First-principles data

r2SCAN meta-GGA predicts that Zr₄NbTe₄ (I4/m) has a L* value of 72, a CIELAB a* (+ red, − green) of 3, a CIELAB b* (+ yellow, − blue) of 8 and a chroma in the CIE L*a*b* colour space of 9.
r2SCAN meta-GGA gives SrMgAgZn₂ (Imm2) (remark: metallic, and in good metals electrons carry most of the heat) a B/G of 2.67, a vl of 3.73 km/s, a transverse sound velocity of 1.86 km/s, a mean sound speed of 2.09 km/s, a Debye characteristic temperature of 221 K and a minimum lattice thermal conductivity κ_min of 0.52 W/mK.
r2SCAN meta-GGA gives SrCaGa (Pnma) an absolute value of the nuclear quadrupole coupling constant of calcium of 0.346 MHz, a max. NQR freq. (Ca) of 0.070 MHz, a gallium electric field gradient (Vzz) of -2.51 ×10²¹ V/m², an asymmetry parameter of the electric field gradient at Ga of 0.12, an absolute value of the nuclear quadrupole coupling constant of gallium of 10.4 MHz and a max. NQR freq. (Ga) of 5.19 MHz.
r2SCAN meta-GGA gives Ti₆TaBi (Amm2) a Fermi-level density of states of 0.88 per eV per atom.
r²SCAN+U predicts that Tl₃UI₂F₆ (C2/m) has a volume of 31.1 Å^3/atom.
r²SCAN+rVV10 predicts that Cd3BeTe4 (P-43m) has a shear modulus μ of 17.6 GPa, a Young's modulus E of 46.8 GPa, a Poisson's ratio (μ) of 0.33, a ρ of 5.71 g/cm3, a hydrostatic bulk modulus of 46.4 GPa and a universal elastic anisotropy (AU) of 0.68.
r²SCAN+rVV10 predicts that Tl₃Ag₂PaSe₆ (C2/m) has an average partial charge on thallium by Bader partitioning of 0.54 e, an average partial charge on silver by Bader partitioning of 0.42 e, an average partial charge on protactinium by Bader partitioning of 2.13 e and an average partial charge on selenium by Bader partitioning of -0.76 e.
r²SCAN+rVV10 predicts that ordered Y₃RhTe₁.₅S₀.₅ (C2/m) has a B0 of 72 GPa.
r²SCAN + SOC gives LaAtBr₂ (P2₁/m) a spin splitting of the valence band of 0.00 meV, a linear spin-splitting coefficient for holes of 0.00 eV Å, a spin-orbit-induced spin splitting in the conduction band of 0.00 meV and a linear spin-splitting coefficient of the conduction band of 0.00 eV Å.
r²SCAN+rVV10 gives Ba₆Pd₂HBr₃ (C2/m) a Ba–H nearest-neighbor distance of 3.04 Å, a Ba–Pd nearest-neighbor distance of 3.11 Å and a Ba–Br nearest-neighbor distance of 3.45 Å.
HSE06 hybrid DFT predicts that Li₃ZrV₂S₆ (C2/m) has a computed band gap of 1.12 eV.
r2SCAN meta-GGA gives Fe₂TaSi (Cmcm) an E_f of -0.32 eV per atom.
r²SCAN+rVV10 gives C12H16CuN4O4 (P21/c) an elastic modulus c11 of 47.6 GPa, an elastic modulus c12 of 9.7 GPa, an elastic modulus c13 of 13.3 GPa, an elastic modulus c22 of 20.1 GPa, an elastic modulus c23 of 14.9 GPa and an elastic modulus c33 of 50.4 GPa.
r2SCAN meta-GGA predicts that Mg₈AuAl₂ (Immm) has an Au 5d contribution to N(EF) in states per eV per Au atom of 0.037 and an Al 3p contribution to N(EF) in states per eV per Al atom of 0.53.
r2SCAN meta-GGA predicts that Mg4Pd2Cu (R-3m) has a volume of 17.5 Å^3/atom.
r2SCAN meta-GGA gives Zr₂Ga (I4/mcm) a computed band gap of 0.00 eV. Experiment gives it a band gap of 0 eV (C16, a metal, no gap).